Crystal  Symmetry  Case  Functional  Remark  Result
orthorhombic ZrSi$_2$  Cmcm, no. 63  Mg on the Zr site, Δμ$_i$ ≤ 0 and vacancy E$_f$ ≥ 0 as the only bounds on the rich limits, no limits from other compounds  r²SCAN  not checked against measurements  solution energy (Zr-rich, Mg from bulk Mg) 2.44 eV; solution energy (Si-rich, Mg from bulk Mg) 0.86 eV
tetragonal MoSi$_2$  I4/mmm, no. 139  Pd on the Si site  r²SCAN  not checked against measurements; may not be converged with the cell's size  solution energy (against bulk Pd and bulk Si) 2.31 eV
excess Al atom in non-crystalline La$_2$Hf$_2$O$_7$  -  charge q = +1, E$_F$ − E$_{VBM}$ = E$_g$/2, mean of the per-cell minimum-energy sites  PBEsol on r²SCAN geometries  not checked against measurements; a learned potential made the glass; charge or spin leaves the guest in some cells  solution energy (against bulk Al) -0.54 eV; solution energy (against a free Al atom) -4.35 eV
Ta2AlC  P63/mmc  Sb on Ta's site  optB86b-vdW on r²SCAN geometries  not checked against measurements  solution energy (against bulk Sb and bulk Ta) 4.48 eV
hexagonal Ti  P6$_3$/mmc, no. 194  substitutional Sc  PBEsol on r²SCAN geometries  not checked against measurements  solution energy (against bulk Sc) 0.25 eV
trigonal Nb$_2$N  P$\bar{3}$1m, no. 162  Ir on the N site, lowest of the nonequivalent sites, elemental-reference or zero-vacancy-energy bounds for the rich limits, equilibrium with other compounds disregarded  optB86b-vdW on r²SCAN geometries  not checked against measurements  solution energy (Nb-rich, Ir from bulk Ir) 3.66 eV; solution energy (N-rich, Ir from bulk Ir) 6.81 eV
trigonal W$_2$C  P$\bar{3}$1m, no. 162  Pt on the C site, lowest-energy inequivalent site  RPBE on r²SCAN geometries  not checked against measurements  solution energy (against bulk Pt and diamond) 4.66 eV
orthorhombic Mo$_2$C  Pbcn, no. 60  K on the Mo site, Δμ$_i$ ≤ 0 and vacancy E$_f$ ≥ 0 as the only bounds on the rich limits, no limits from other compounds  r²SCAN  not checked against measurements  solution energy (Mo-rich, K from bulk K) 5.74 eV; solution energy (C-rich, K from bulk K) 5.49 eV
excess V atom in non-crystalline Cu$_{50}$Ta$_{50}$  -  atom relaxed after insertion at the largest voids, unweighted mean over sites  PBEsol on r²SCAN geometries  not checked against measurements; a learned potential made the glass  solution energy (against bulk V) 0.85 eV; solution energy at the easiest hop's saddle (against bulk V) 1.92 eV
TiAl3  I4/mmm  P trapped at a vacancy of Ti, P next to 3 Ti and 9 Al, one Al atom moved from its own site to a site of Ti, including the vacancy's formation, P taken from P2 gas, removed Ti referred to the pure element  PBEsol on rescaled r²SCAN geometries  not checked against measurements  solution energy (without zero-point energy) 0.39 eV; solution energy (with zero-point energy from r2SCAN) 0.41 eV
excess Zn atom in non-crystalline W$_{36}$Si$_{14}$N$_{50}$  -  atom relaxed after insertion at the largest voids, unweighted mean over sites  RPBE on r²SCAN geometries  not checked against measurements; a learned potential made the glass  solution energy (against bulk Zn) 0.64 eV
orthorhombic Ni$_2$Si  Pnma, no. 62  B in an interstitial position, energetically preferred site, relative to α-B (rhombohedral)  r²SCAN+rVV10 on rescaled r²SCAN geometries  not checked against measurements  solution energy (without zero-point energy) 2.18 eV